Computed values

DFT-r2SCAN predicts that La4Rh3Au [Pmm2] has a shortest La–Rh bond length of 2.76 angstrom and a shortest Rh–Au bond length of 2.94 angstrom.
r2SCAN+rVV10 predicts that RbAgAu2S2 [C2/m] has a distance to the convex hull of 5 meV per atom, an E_coh per atom of 3.45 eV/atom, a mass per unit volume of 6.84 g cm⁻³ and a heat of formation with spin-orbit effects included of -0.477 eV/atom.
r2SCAN+rVV10 predicts that LaPSe4 [P21/m] has a La 5d orbital occupancy per atom of 1.7, a La 4f orbital occupancy per atom of 0.2, a centroid of the occupied La 4f PDOS (E_VBM = 0) of -1.16 eV, a P 3p orbital occupancy per atom of 3.0, a Se 4p orbital occupancy per atom of 4.4 and a centroid of the occupied Se 4p PDOS (E_VBM = 0) of -2.13 eV.
DFT-r2SCAN gives Zr5S2 [C2/c] a real part of the dielectric function at 633 nm of 0.16 and an absorptive part ε_2 of the complex permittivity for 633 nm light of 25.
DFT-r2SCAN predicts that LaRhAl5 [P4/mmm] has a worst-axis ρ_0λ of 34.3 ×10⁻¹⁶ Ω m².
r2SCAN+U gives Sr2MnPdO6 [R-3] a C11 of 259 GPa, a C12 of 141 GPa, a C13 of 105 GPa, a C33 of 262 GPa, a C44 of 73.4 GPa and a C14 of 18.9 GPa.
DFT-r2SCAN gives Ti5NbSb2 [P-4m2] a formation energy of -0.4 eV/atom.
r2SCAN+rVV10 gives PuSeI [Pmmn] a magnitude of m_s(Pu) with SOC of 4.64 μB.
DFT-r2SCAN predicts that vanadium monoboride [Pnma] has a V 3d orbital occupancy per atom of 3.9, a normalized first moment of the occupied V 3d projected density of states about E_F of -2.52 eV, a B 2p orbital occupancy per atom of 2.6 and a normalized first moment of the occupied B 2p projected density of states about E_F of -4.55 eV.
DFT-r2SCAN gives ScMgSb [P4/nmm] a bare plasma frequency ω_pl of 2.79 eV, a root-mean-square Fermi velocity of 3.72 ×10⁵ m/s, a figure of merit ρ_0λ of 25.8 ×10⁻¹⁶ Ω m², a smallest principal plasma frequency of 1.85 eV, a max. plasma freq. of 3.16 eV and a ρ × λ (best axis) of 21.4 ×10⁻¹⁶ Ω m².
DFT-r2SCAN gives Sc4BiSb2As [P2/m] (remark: metallic, and in good metals electrons carry most of the heat) a Pugh ratio (K/G) of 1.69, a compressional wave velocity of 4.67 km s⁻¹, a transverse sound velocity of 2.69 km s⁻¹, a mean sound velocity v_m of 2.98 km s⁻¹, a Debye characteristic temperature of 305 K and a κ_L,min of 0.66 W/(m K).
DFT-r2SCAN gives Sc5Ni2Bi [I4/mcm] a V_zz at the Ni nucleus of -2.96 ×10²¹ V/m², an asymmetry parameter of the electric field gradient at Ni of 0.16, a Ni NQCC (absolute value) of 11.6 MHz, a highest pure quadrupole resonance frequency of nickel of 5.83 MHz, a V_zz at the Bi nucleus of 0.51 ×10²¹ V/m² and an asymmetry parameter of the electric field gradient at Bi of 0.00.
DFT-r2SCAN gives YFeNi4 [Cmmm] a d ln M/d ln V of 0.68 and an inverse volume compressibility of 154 GPa.
r2SCAN+U+rVV10 gives KMo2O2Cl7 [C2/c] a mean atoms-in-molecules (AIM) charge on K of 0.88 e, a mean atoms-in-molecules (AIM) charge on Mo of 2.26 e, a mean atoms-in-molecules (AIM) charge on O of -0.75 e and a mean atoms-in-molecules (AIM) charge on Cl of -0.56 e.
r2SCAN + SOC predicts that Ba2AuAs [R3m] has a r2SCAN E_g w/ SOC of 0.77 eV.
DFT-r2SCAN predicts that HfMnGe [I4/mmm] has a largest local spin moment inside an integration sphere of 3.51 μB, a splitting between spin-up and spin-down bands averaged over the top 1 eV of filled states of 0.310 eV, a mean spin-splitting energy over the first 1 eV of the unoccupied bands of 0.34 eV, a maximum current spin polarization of 41 % and a total energy of the lowest non-AM ordering minus that of the lowest AM ordering of 14 meV per magnetic atom.
r2SCAN+rVV10 predicts that La4YS4 [I4/m] has a shortest Y–S bond length of 2.77 angstrom and a shortest La–S bond length of 2.87 angstrom.
r2SCAN+rVV10 gives C10H14CoN4O8 [P-1] a conduction-band effective mass at 6° from the a axis of 1.1 m0, an effective electron mass at 8° to the ab-plane normal of 1.8 m0 and a m_e* at 15° from the (010) plane normal of 11 m0.
DFT-HSE06 predicts that WBr2Cl2 [C2/m] has a calculated minimum direct band gap of 1.15 eV.
r2SCAN+rVV10 gives Tl2GeCl4 [I4/mmm] a Tl 6s orbital occupancy per atom of 2.0, a centroid of the occupied Tl 6s PDOS (E_VBM = 0) of -5.14 eV, a Tl 6p orbital occupancy per atom of 0.6, a Ge 4s orbital occupancy per atom of 1.9, a centroid of the occupied Ge 4s PDOS (E_VBM = 0) of -6.80 eV and a Ge 4p orbital occupancy per atom of 1.6.
DFT-r2SCAN predicts that TiMnGa2 [P4/mmm] has an imaginary part of the interband dielectric function at 0.5 eV of 44, an imaginary part of the interband dielectric function at 0.75 eV of 34, an imaginary part of the interband dielectric function at 1 eV of 32, an imaginary part of the interband dielectric function at 1.25 eV of 21, an imaginary part of the interband dielectric function at 1.5 eV of 18 and an imaginary part of the interband dielectric function at 2 eV of 19.
r2SCAN+rVV10 predicts that La4SiSeS2 [P2/m] has a V_zz at the Si nucleus of 0.18 ×10²¹ V/m², an asymmetry parameter of the electric field gradient at Si of 0.02, a V_zz at the Se nucleus of -2.41 ×10²¹ V/m² and an asymmetry parameter of the electric field gradient at Se of 0.58.
r2SCAN+rVV10 gives CuAuIn2Te4 [I-42m] a formation energy of -0.3 eV/atom.
r2SCAN+rVV10 predicts that K4NaCuAs2 [P63/mmc] has an energy offset between the first and second valence bands of 0.00 eV.
r2SCAN+U predicts that CrTi3Sb2(PO4)6 [P1] has a volume of 13 A^3/atom.
DFT-r2SCAN predicts that Sr2Ir12Si7 [P-6] has a worst-axis ρ_0λ of 75.1 ×10⁻¹⁶ Ω m².
DFT-r2SCAN predicts that BaPtAsO6 [P312] has a shortest As–O bond length of 1.85 angstrom, a shortest Pt–O bond length of 1.98 angstrom and a shortest Ba–O bond length of 2.68 angstrom.
DFT-r2SCAN gives Ti5Co4Ni [P4/mmm] a shortest Ti–Co bond length of 2.58 angstrom and a shortest Ti–Ni bond length of 2.60 angstrom.
DFT-r2SCAN gives TaSbO4 [Pc] a hole mass along an axis tilted 10° from [10−1] of 0.57 m0, a hole mass along an axis tilted 7° from [101] of 1.2 m0 and a hole mass along the b-axis of 3.4 m0.
DFT-HSE06 predicts that RbCuMnSe2S [P21/m] has a calculated energy band gap of 0.0 eV.
r2SCAN+rVV10 predicts that C4H8N6 [P21/c] has a shortest H–N bond length of 1.02 angstrom, a shortest C–H bond length of 1.09 angstrom, a d_NN(N–N) of 1.28 angstrom and a shortest C–N bond length of 1.29 angstrom.
DFT-r2SCAN gives ScNi2Pt [P4/mmm] (remark: metallic, and in good metals electrons carry most of the heat) a Pugh ratio (K/G) of 1.98, a compressional wave velocity of 5.25 km s⁻¹, a transverse sound velocity of 2.88 km s⁻¹, a mean sound velocity v_m of 3.21 km s⁻¹, a Debye characteristic temperature of 401 K and a κ_L,min of 1.1 W/(m K).